DFT results

Compound & Symmetry & Case & Functional & Remark & (+/0) charge transition level above the VBM [eV] & (+/0) charge transition level below the CBM [eV] \\
\hline
CuInHfS4 & Imma, no. 74 & hafnium on the indium site & HSE06 & further charges may be stable & 1.29 & 0.01 \\
Ag6SiO4(SeO4) & I41/amd & Sr on Ag's site, site 8e at 0 0.25 0.11 & r2SCAN with HSE06 band edges & - & 0.65 & 0.16 \\